DFT (r2SCAN) run on CoBe₄ (I4/m, No. 87), spin-orbit: if heavy finished: logarithmic mean energy of the phonons that couple = 33.2 meV, London penetration depth without defects in r2SCAN, with any correction for spin-orbit coupling = 53 nm, coherence length without defects in r2SCAN, with any correction for spin-orbit coupling = 323 nm, spread of the superconducting gap over the Fermi surface in r2SCAN, with any correction for spin-orbit coupling = 74 %, product of λ and the phonons' mean square energy in r2SCAN, with any correction for spin-orbit coupling = 913 meV²
DFT (r2SCAN) run on CrRu₅B₁₂ (P-6m2, No. 187), spin-orbit: if heavy finished: logarithmic mean energy of the phonons that couple = 33.0 meV, product of λ and the phonons' mean square energy in r2SCAN, with any correction for spin-orbit coupling = 489 meV²
DFT (r2SCAN) run on Sc₅Zr₂TiN₈ (I4/mmm, No. 139), spin-orbit: if heavy finished: logarithmic mean energy of the phonons that couple = 41.5 meV, London penetration depth without defects in r2SCAN, with any correction for spin-orbit coupling = 42 nm, coherence length without defects in r2SCAN, with any correction for spin-orbit coupling = 1922 nm, spread of the superconducting gap over the Fermi surface in r2SCAN, with any correction for spin-orbit coupling = 281 %, product of λ and the phonons' mean square energy in r2SCAN, with any correction for spin-orbit coupling = 869 meV²
DFT (r2SCAN) run on Ti₄C₃ (Cmmm, No. 65), spin-orbit: if heavy finished: logarithmic mean energy of the phonons that couple = 44.1 meV, product of λ and the phonons' mean square energy in r2SCAN, with any correction for spin-orbit coupling = 887 meV²
DFT (PBEsol) run on Ni₃ZnN (Pm-3m, No. 221) finished: logarithmic mean energy of the phonons that couple = 13.7 meV, London penetration depth without defects = 80 nm, coherence length without defects = 17 nm, spread of the superconducting gap over the Fermi surface = 85 %, product of λ and the phonons' mean square energy = 443 meV²
DFT (PBEsol) run on BiSnSe₃ (P2₁/m, No. 11) finished: logarithmic mean energy of the phonons that couple = 6.8 meV, London penetration depth without defects = 121 nm, coherence length without defects = 115 nm, spread of the superconducting gap over the Fermi surface = 26 %, product of λ and the phonons' mean square energy = 63 meV²
DFT (PBEsol) run on LiPdH₂ (I4₁/amd, No. 141) finished: logarithmic mean energy of the phonons that couple = 53.9 meV, London penetration depth without defects = 43 nm, coherence length without defects = 1253 nm, product of λ and the phonons' mean square energy = 2292 meV²
DFT (r2SCAN) run on orthorhombic RuB₂, spin-orbit: if heavy finished: logarithmic mean energy of the phonons that couple = 30.4 meV, London penetration depth without defects in r2SCAN, with any correction for spin-orbit coupling = 64 nm, coherence length without defects in r2SCAN, with any correction for spin-orbit coupling = 1036 nm, spread of the superconducting gap over the Fermi surface in r2SCAN, with any correction for spin-orbit coupling = 149 %, product of λ and the phonons' mean square energy in r2SCAN, with any correction for spin-orbit coupling = 764 meV²
DFT (PBEsol) run on TlIn₈Pb₂ (I4/mmm, No. 139) finished: logarithmic mean energy of the phonons that couple = 4.7 meV, London penetration depth without defects = 36 nm, coherence length without defects = 186 nm, spread of the superconducting gap over the Fermi surface = 28 %, product of λ and the phonons' mean square energy = 48 meV²
DFT (r2SCAN) run on CuBe2 (Fd-3m), spin-orbit: if heavy finished: logarithmic mean energy of the phonons that couple = 38.8 meV, product of λ and the phonons' mean square energy in r2SCAN, with any correction for spin-orbit coupling = 446 meV²
DFT (PBEsol) run on Hf2ZrTiN4 (R-3m) finished: logarithmic mean energy of the phonons that couple = 29.4 meV, London penetration depth without defects = 38 nm, coherence length without defects = 84 nm, spread of the superconducting gap over the Fermi surface = 39 %, product of λ and the phonons' mean square energy = 1061 meV²
DFT (PBEsol) run on ScZrNb4Cu3 (P4/nmm) finished: logarithmic mean energy of the phonons that couple = 14.0 meV, London penetration depth without defects = 61 nm, coherence length without defects = 24 nm, spread of the superconducting gap over the Fermi surface = 76 %, product of λ and the phonons' mean square energy = 295 meV²
DFT (r2SCAN) run on YPd₃S₄ (Pm-3n, No. 223), spin-orbit: if heavy finished: logarithmic mean energy of the phonons that couple = 13.4 meV, London penetration depth without defects in r2SCAN, with any correction for spin-orbit coupling = 97 nm, coherence length without defects in r2SCAN, with any correction for spin-orbit coupling = 129 nm, spread of the superconducting gap over the Fermi surface in r2SCAN, with any correction for spin-orbit coupling = 38 %, product of λ and the phonons' mean square energy in r2SCAN, with any correction for spin-orbit coupling = 234 meV²
DFT (r2SCAN) run on rock-salt TiC (Fm-3m, No. 225), spin-orbit: if heavy finished: logarithmic mean energy of the phonons that couple = 49.7 meV, product of λ and the phonons' mean square energy in r2SCAN, with any correction for spin-orbit coupling = 688 meV²
DFT (r2SCAN) run on Cu₄AgBe₃ (P4/mmm, No. 123), spin-orbit: if heavy finished: logarithmic mean energy of the phonons that couple = 23.6 meV, product of λ and the phonons' mean square energy in r2SCAN, with any correction for spin-orbit coupling = 372 meV²
DFT (r2SCAN) run on cubic perovskite BaNbO₃ (Pm-3m, No. 221), spin-orbit: if heavy finished: logarithmic mean energy of the phonons that couple = 38.2 meV, product of λ and the phonons' mean square energy in r2SCAN, with any correction for spin-orbit coupling = 474 meV²
DFT (PBEsol) run on TlBi₂ (P6/mmm, No. 191) finished: logarithmic mean energy of the phonons that couple = 5.1 meV, London penetration depth without defects = 37 nm, coherence length without defects = 155 nm, spread of the superconducting gap over the Fermi surface = 42 %, product of λ and the phonons' mean square energy = 43 meV²
DFT (PBEsol) run on TiNb₄O₅ (P4/mmm, No. 123) finished: logarithmic mean energy of the phonons that couple = 27.5 meV, London penetration depth without defects = 61 nm, coherence length without defects = 876 nm, product of λ and the phonons' mean square energy = 434 meV²
DFT (PBEsol) run on ZrB₁₂ (Fm-3m, No. 225) finished: logarithmic mean energy of the phonons that couple = 23.7 meV, London penetration depth without defects = 38 nm, coherence length without defects = 331 nm, spread of the superconducting gap over the Fermi surface = 10 %, product of λ and the phonons' mean square energy = 1174 meV²
DFT (PBEsol) run on Ti₃NbC₄ (I4/mmm, No. 139) finished: logarithmic mean energy of the phonons that couple = 44.4 meV, London penetration depth without defects = 47 nm, coherence length without defects = 789 nm, product of λ and the phonons' mean square energy = 1189 meV²
DFT (PBEsol) run on In₃O (P-3m1, No. 164) finished: logarithmic mean energy of the phonons that couple = 5.6 meV, London penetration depth without defects = 44 nm, coherence length without defects = 107 nm, spread of the superconducting gap over the Fermi surface = 41 %, product of λ and the phonons' mean square energy = 110 meV²
DFT (r2SCAN) run on Ti3TaS6 (R-3) finished: logarithmic mean energy of the phonons that couple = 13.5 meV, London penetration depth without defects in r2SCAN = 95 nm, coherence length without defects in r2SCAN = 30 nm, spread of the superconducting gap over the Fermi surface in r2SCAN = 54 %, product of λ and the phonons' mean square energy in r2SCAN = 352 meV²
DFT (r2SCAN) run on WC-type RuB, spin-orbit: if heavy finished: logarithmic mean energy of the phonons that couple = 34.8 meV, product of λ and the phonons' mean square energy in r2SCAN, with any correction for spin-orbit coupling = 446 meV²
DFT (r2SCAN) run on LiB (R-3m), spin-orbit: if heavy finished: logarithmic mean energy of the phonons that couple = 28.0 meV, London penetration depth without defects in r2SCAN, with any correction for spin-orbit coupling = 58 nm, coherence length without defects in r2SCAN, with any correction for spin-orbit coupling = 83 nm, spread of the superconducting gap over the Fermi surface in r2SCAN, with any correction for spin-orbit coupling = 200 %, product of λ and the phonons' mean square energy in r2SCAN, with any correction for spin-orbit coupling = 2415 meV²